KAg2PS4 in I-42m, gap: HSE06, wavelength: 589, thickness: 500
functional: an independent-particle absorption spectrum (r2SCAN, shifted to HSE06's gap)
calculated height of the onset of absorption above the band gap: 1.16 eV
spread of the onset of absorption between polarisations: 0.10 eV
absorption coefficient at 589 nm: 0.00 per μm
limiting solar efficiency of a film 500 nm thick: 1.3 %
refractive index at 589 nm: 2.42
birefringence at 589 nm: 0.150

tetragonal perovskite CdKF₃, gap: HSE06, wavelength: 589, thickness: 500
functional: an independent-particle absorption spectrum (r2SCAN, shifted to HSE06's gap)
calculated height of the onset of absorption above the band gap: 1.50 eV
spread of the onset of absorption between polarisations: 0.12 eV
absorption coefficient at 589 nm: 0.00 per μm
limiting solar efficiency of a film 500 nm thick: 0.0 %
refractive index at 589 nm: 1.49
birefringence at 589 nm: 0.004
observed: CdKF3 (Pnma): refractive index = 1.46 (at 589 nm)

ThTe₂ in Pnma, No. 62, gap: G0W0, wavelength: 1064, thickness: 500
functional: an independent-particle absorption spectrum (r2SCAN+rVV10, shifted to G0W0's gap)
calculated height of the onset of absorption above the band gap: 0.38 eV
spread of the onset of absorption between polarisations: 0.81 eV
absorption coefficient at 1064 nm: 1.02 per μm
limiting solar efficiency of a film 500 nm thick: 16.2 %
refractive index at 1064 nm: 3.66
birefringence at 1064 nm: 0.005

tetragonal BaO2 in I4/mmm, gap: HSE06, wavelength: 589, thickness: 500
functional: an independent-particle absorption spectrum (r2SCAN+rVV10, shifted to HSE06's gap)
calculated height of the onset of absorption above the band gap: 1.53 eV
refractive index at 589 nm: 1.85
birefringence at 589 nm: 0.144
observed: refractive index = 1.85 (at 589 nm, greatest principal value)

WOSCl in C2, No. 5, gap: HSE06, wavelength: 589, thickness: 500
functional: an independent-particle absorption spectrum (r2SCAN+rVV10, shifted to HSE06's gap)
calculated height of the onset of absorption above the band gap: 0.94 eV
spread of the onset of absorption between polarisations: 0.07 eV
absorption coefficient at 589 nm: 0.15 per μm
limiting solar efficiency of a film 500 nm thick: 8.4 %
refractive index at 589 nm: 2.80
birefringence at 589 nm: 0.355

Sn₅Sr₁₉Te₂₄ in Pm, No. 6, gap: HSE06, wavelength: 589, thickness: 500
functional: an independent-particle absorption spectrum (r2SCAN+rVV10, shifted to HSE06's gap)
calculated height of the onset of absorption above the band gap: 0.03 eV
refractive index at 589 nm: 3.50
birefringence at 589 nm: 0.807

MoW₂Rb₆O₁₂ in C2/m, No. 12, gap: HSE06, wavelength: 500, thickness: 500
functional: an independent-particle absorption spectrum (r2SCAN, shifted to HSE06's gap)
calculated height of the onset of absorption above the band gap: 0.08 eV
refractive index at 500 nm: 1.74
birefringence at 500 nm: 0.016

HfInLiBr₆ in R3, No. 146, gap: HSE06, wavelength: 589, thickness: 500
functional: an independent-particle absorption spectrum (r2SCAN, shifted to HSE06's gap)
calculated height of the onset of absorption above the band gap: 0.14 eV
spread of the onset of absorption between polarisations: 0.00 eV
absorption coefficient at 589 nm: 0.00 per μm
limiting solar efficiency of a film 500 nm thick: 1.2 %
refractive index at 589 nm: 2.10
birefringence at 589 nm: 0.128

SrSeBr in P2₁/c, No. 14, gap: HSE06, wavelength: 589, thickness: 500
functional: an independent-particle absorption spectrum (r2SCAN, shifted to HSE06's gap)
calculated height of the onset of absorption above the band gap: 0.44 eV
spread of the onset of absorption between polarisations: 0.89 eV
absorption coefficient at 589 nm: 0.00 per μm
limiting solar efficiency of a film 500 nm thick: 6.7 %
refractive index at 589 nm: 2.57
birefringence at 589 nm: 0.891

ZrRb₂As₂ in Ibam, No. 72, gap: HSE06, wavelength: 589, thickness: 500
functional: an independent-particle absorption spectrum (r2SCAN+rVV10, shifted to HSE06's gap)
calculated height of the onset of absorption above the band gap: 0.14 eV
spread of the onset of absorption between polarisations: 0.56 eV
absorption coefficient at 589 nm: 14.44 per μm
limiting solar efficiency of a film 500 nm thick: 29.3 %
refractive index at 589 nm: 2.39
birefringence at 589 nm: 0.780

Tc5ZnGa3Si6 in C2, gap: G0W0, wavelength: 589, thickness: 500
functional: an independent-particle absorption spectrum (r2SCAN, shifted to G0W0's gap)
calculated height of the onset of absorption above the band gap: 0.16 eV
refractive index at 589 nm: 5.15
birefringence at 589 nm: 0.626

GaInTe₅ in I-4, No. 82, gap: own, wavelength: 589, thickness: 500
functional: r2SCAN+rVV10
calculated height of the onset of absorption above the band gap: 0.08 eV
calculated Kane energy of the transition across the least direct gap: 1.17 eV
spread of the onset of absorption between polarisations: 0.37 eV
absorption coefficient at 589 nm: 43.98 per μm
limiting solar efficiency of a film 500 nm thick: 30.1 %